Simulation summary

Cl-covered Si(110), neutral Te atom on Si's site, 1.25 nm² cell | HSE06-D3(BJ)//r2SCAN+rVV10 (remark: r2SCAN+rVV10 missed its lab check; includes the strain of a crowded layer; its electronic state is in doubt) | segregation energy from the sixth atomic layer to the top atomic layer, with that site's Cl gone to the gas as ½ Cl2 (negative if favourable): -0.20 eV
fluorinated rutile TiO2(110) (5.2 terminal F/nm², 5.2 bridging F/nm²), etch step *TiF + HCl(g) → *TiF-Cl + H (on 1 O) (HCl splitting its H-Cl bond), lateral cell area of 1.15 nm² | rev-vdW-DF2//r2SCAN+rVV10 (remark: not checked against measurements; sensitive to the slab's thickness; the surface is metastable, as it has a lower form) | activation barrier (from the adsorbed state): 1.48 eV | transition-state energy (relative to the separated reactants): 1.30 eV | reverse barrier: 0.18 eV | overall barrier (largest rise from any state to a later one): 1.48 eV
β-Si3N4(0001) with 6.0 F and 6.0 NH per nm², Hf atom (in C11H13Hf; bonded to 11 C, and to F of the surface) of reacted HfCp2Me2 (split into C11H13FHf (with F from the slab, with no bond to the surface) and CH3 (on Si)), coverage 0.67 per nm² | r2SCAN ΔSCF on r2SCAN+rVV10 geometries (remark: not checked against measurements; other products may be lower; less sure for a transition metal in a compound) | core-level Hf 4f7/2 binding-energy shift (relative to Hf bonded to 12 C in gaseous HfCp2Me2): 0.49 eV | initial-state part of the Hf 4f7/2 shift (relative to Hf bonded to 12 C in gaseous HfCp2Me2): 1.10 eV | final-state (screening) part of the Hf 4f7/2 shift (relative to Hf bonded to 12 C in gaseous HfCp2Me2): -0.61 eV
SnSSe over HfSe2 (S, Sn and Se planes from the bottom up) under AbC AcB-to-AbC BaC sliding, stacking order: bottom → top, anions: uppercase, in-plane lattices: strained to match | rev-vdW-DF2 (remark: not checked against measurements; rough, as the gap is nearly or fully closed; sensitive to the choice of valence shells) | interlayer binding energy (in AbC AcB stacking): 18.04 meV/Å² | sliding barrier (out of AbC AcB stacking): 19.98 meV per unit cell | sliding barrier per area (out of AbC AcB stacking): 1.645 meV/Å² | sliding barrier (out of AbC BaC stacking): 11.74 meV per unit cell | peak interlayer shear stress (out of AbC AcB stacking): 367 MPa
[Cr(C6H6O7)(H2O)4]⁺ in aqueous solution, octahedral, quartet, ligand bound by 1 alcohol O and 1 carboxyl O, protonated at carboxyl O ×2; ligand, in any protonation state: citrate | B3LYP-D4/C-PCM with no outer waters | highest harmonic wavenumber: 3805 cm-1
free-standing HfO2 slab (parent phase: tetragonal P42/nmc, orientation: (001), cation layers: 6), indexing cell 3.6 Å × 3.6 Å × 5.2 Å, H2O uptake of 4 per 25 Å² per side | r2SCAN+rVV10 (remark: not checked against measurements; it may have no barrier to the lower form; only metastable) | mean bond length in cation layer 1 (counted from the surface, mean of both faces): 2.148 Å | mean bond length in cation layer 2 (counted from the surface, mean of both faces): 2.144 Å | mean bond length in cation layer 3 (counted from the surface, mean of both faces): 2.144 Å
the reaction SiH3SiHSiH3* → SiH3SiH* + SiH3* on Si-terminated HfSi(210) (axes b < c < a) | RPBE//rev-vdW-DF2 | activation barrier from the adsorbed reactant: 0.62 eV
P21/c monoclinic phase of HfO2 with Ba dopants at 6.25% of cation sites and charge-neutralizing O vacancies at 3.12% of sites, epitaxially strained to the (001) plane of the polar phase at -2% biaxial strain, in its own lowest-energy orientation, single Hf30Ba2O62 SQS | DFT (PBEsol) (remark: not checked against measurements; the monoclinic phase is strongly distorted) | shortest edge of the pseudocubic cell: 4.916 Å | middle edge of the pseudocubic cell: 5.168 Å | longest edge of the pseudocubic cell: 5.445 Å